{"compound": "rhombohedral francium iron fluoride (FrFeF6)", "space_group": "R-3, rhombohedral", "method": "DFT (PBEsol)", "bulk modulus B0 [GPa]": 9}
{"compound": "monoclinic rubidium thorium gold telluride (Rb2ThAu2Te4)", "space_group": "C2/m, monoclinic", "method": "DFT (PBEsol)", "bulk modulus B0 [GPa]": 18}
{"compound": "tetragonal intermetallic Co4PdPt3", "space_group": "I4/mmm, tetragonal", "method": "MACE-MPA-0 (machine-learned potential)", "bulk modulus B0 [GPa]": 222}
{"compound": "orthorhombic intermetallic CoAl3", "space_group": "Cmcm, orthorhombic", "method": "DFT (PBEsol)", "bulk modulus B0 [GPa]": 128}
{"compound": "Al2Ga2P2NSb", "space_group": "Pmm2", "method": "hybrid DFT (HSE06)", "bulk modulus B0 [GPa]": 88}
{"compound": "orthorhombic intermetallic LaZnGa", "space_group": "Imm2, orthorhombic", "method": "PET-OMat-S (machine-learned potential)", "bulk modulus B0 [GPa]": 52}
{"compound": "YTa2Rh3", "space_group": "P4/mmm", "method": "BEEF-vdW", "bulk modulus B0 [GPa]": 144}
{"compound": "SrScInSnO6", "space_group": "R3", "method": "DFT (PBEsol)", "bulk modulus B0 [GPa]": 144}
{"compound": "orthorhombic B3P2Sb", "space_group": "Imm2, orthorhombic", "method": "DFT (r2SCAN)", "bulk modulus B0 [GPa]": 144}
{"compound": "CsGaTe2", "space_group": "C2", "method": "DFT (PBEsol)", "bulk modulus B0 [GPa]": 10}
{"compound": "KSrTi2O6", "space_group": "P4/mmm", "method": "DFT (PBEsol)", "bulk modulus B0 [GPa]": 172}
{"compound": "cubic hafnium carbide (Hf2C)", "space_group": "Fd-3m, cubic", "method": "DFT (PBEsol)", "bulk modulus B0 [GPa]": 156}
{"compound": "trigonal barium calcium antimonide (BaCa2Sb2)", "space_group": "P-3m1, trigonal", "method": "PET-MAD-S 1.6+D3(BJ) (machine-learned potential)", "bulk modulus B0 [GPa]": 32}
{"compound": "tetragonal potassium magnesium gallium oxide (KMg2GaO4)", "space_group": "I-42m, tetragonal", "method": "MACE-MPA-0 (machine-learned potential)", "bulk modulus B0 [GPa]": 83}
{"compound": "orthorhombic scandium hafnium carbide (Sc2HfC2)", "space_group": "Immm, orthorhombic", "method": "DFT (PBEsol)", "bulk modulus B0 [GPa]": 140}
{"compound": "trigonal Zr2TaSiC4", "space_group": "P3m1, trigonal", "method": "hybrid DFT (HSE06)", "bulk modulus B0 [GPa]": 173}